Cs2HfClBr5 in I4mm / DFT-r2SCAN (remark: doubtful) / reciprocal of the direction-averaged inverse hole effective mass 1.347 m_e
scheelite-type CaMoO4 in I41/a, +1.6% biaxial strain in the (100) plane / LAK / reciprocal of the direction-averaged inverse hole effective mass 2.172 m_e / strain energy 3.202 meV per atom / average of the two in-plane principal stresses (tension taken as positive) 2.349 GPa
CaAt2 in P-3m1, +3% biaxial strain in the (0001) plane / LDA (VWN) / reciprocal of the direction-averaged inverse hole effective mass 0.550 m_e
sodium cyanamide in C2/m, #12, +2% biaxial strain in the (001) plane / GLLB-SC / reciprocal of the direction-averaged inverse hole effective mass 3.310 m_e
Sr2CaNP in Imma, #74 / DFT-r2SCAN / reciprocal of the direction-averaged inverse hole effective mass 0.392 m_e / highest Γ-point phonon frequency of the simulation cell 434.3 cm⁻¹
carbon dioxide in P42/mnm, #136, at 2 GPa / SCAN+rVV10 (remark: doubtful) / reciprocal of the direction-averaged inverse hole effective mass 2.252 m_e
Li5PO5 in C2/m, #12 / DFT (LDA) (remark: doubtful) / reciprocal of the direction-averaged inverse hole effective mass 1.619 m_e
PbGeIn2F10 in C2 / DFT (LDA) / reciprocal of the direction-averaged inverse hole effective mass 3.540 m_e
ZnHfO3 in R-3 / DFT-PBEsol (remark: doubtful) / reciprocal of the direction-averaged inverse hole effective mass 1.607 m_e
TaNO in C2/m, #12, +1.6% biaxial strain in the (100) plane / DFT-PBEsol (remark: doubtful) / reciprocal of the direction-averaged inverse hole effective mass 1.122 m_e
VCdI4 in C2/m, #12 / rev-vdW-DF2 (remark: doubtful: the gap is so narrow that the bands may be inverted) / reciprocal of the direction-averaged inverse hole effective mass 1.768 m_e
Ca2WSeO8 in P2/c, +2.25% uniaxial strain along [100], other dimensions held / DFT-r2SCAN / reciprocal of the direction-averaged inverse hole effective mass 2.419 m_e / strain energy 2.481 meV per atom / stress along the uniaxial loading direction (positive for tension) 3.242 GPa